crystal	case	functional	remark	result
Re atom dissolved interstitially in amorphous WSi2	relaxed from the largest voids, mean over sites	DFT (r2SCAN)	a learned potential made the glass	Re Bader charge at the local minimum -0.74 e; Bader volume of Re at its equilibrium site 18.0 Å^3; magnetic moment of Re at rest (not at a saddle point) 0 μ_B; relaxed NN distance around Re 2.40 Å
scandium-doped ZrO2 in the polar Pca2_1 phase, Sc on 12.5% of cation sites with compensating V_O on 3.12% of O sites	(001) film at +2% biaxial strain, one quasi-random Zr28Sc4O62 cell, uniform polarization reversal with the polar and spacer layers swapping roles	DFT (r2SCAN)	not checked against measurements; the polar phase is strongly distorted	transition-state energy for polarization switching, relative to the initial polar state 21.0 meV per formula unit; total energy change on polarization reversal with the dopant configuration frozen 17.0 meV per formula unit; ferroelectric polarization P_s along c, half of the total reversal 2P_s 31.0 μC/cm2
Al(N(CH3)2)3(g) + Cl(g) → Al(CH3NCH2)(N(CH3)2)2(g) + HCl(g)	-	PBE0-D3(BJ)//ωB97X-D3(BJ)	-	ΔH_rxn at 298 K -58.6 kJ mol⁻¹
t-ZrO2	indium on the zirconium site (In(Zr))	DD-RSH-CAM	this method missed its lab check	(−1/+1) charge transition level above the VBM 2.17 eV; (−1/+1) charge transition level below the CBM 4.47 eV
α-cristobalite SiO2(101) with 4.9 single silanols per nm²	Al atom (in C2H6Al; bonded to H and C, and to 2 O of the surface) of the adsorbed product of the step O-AlEt2* → O-AlHEt* + CH2=CH2 (earlier: AlEt3 monomer binds at O-H and loses Et as C2H6), coverage 0.61 per nm²	r2SCAN ΔSCF on r2SCAN+rVV10 geometries	its lab check passed, but had no case like this; its calibration, in a metal, may not carry over; the product may have lower forms	Al 2p3/2 core-level binding energy (CLBE, from the surface's pre-adsorption vacuum level, aligned to one measured peak) 79.20 eV
Ti-doped 3C-SiC (F-43m) with 3.12% of the C sites substituted (1.5×10²¹ cm⁻³)	periodic array of neutral dopants, at the undoped r2SCAN lattice, site symmetry 3m, no spin-orbit coupling	DFT (r2SCAN)	not checked against measurements	theoretical mean energy of the Ti d level in the gap (above the valence band edge) 1.41 eV; theoretical bottom of the Ti d level in the gap (above the valence band edge) 1.02 eV; theoretical top of the Ti d level in the gap (above the valence band edge) 2.00 eV; filling of the Ti d level in the gap 100 %; share on Ti of the Ti d level in the gap 44 %
the aqueous cleavage of the Si-N bond of SiF3-NH2 (a cluster model of silicon nitride) by H3PO4	3 further explicit waters, etchant at 1 mol/L, associative path	LC-ωPBE-D3(BJ)/SMD//B3LYP-D4	this method missed its lab check	ΔG of the first intermediate (adduct) vs. separated reactants at 25 °C 12.7 kJ mol⁻¹
SrTiO3 in the amorphous state	reaction Ti-O + NH3 → Ti-NH2 + H-O of one molecule with one Ti-O bond, lowest found in a search over such bonds	rev-vdW-DF2 on r2SCAN+rVV10 geometries	the same calculation in r2SCAN+rVV10 missed its lab check on reaction energies; a learned potential made the glass; the search is unsure in glasses with a metal; the attacked bond doesn't fully break	reaction energy relative to the gas-phase molecule and the pristine glass (negative = exothermic) 0.16 eV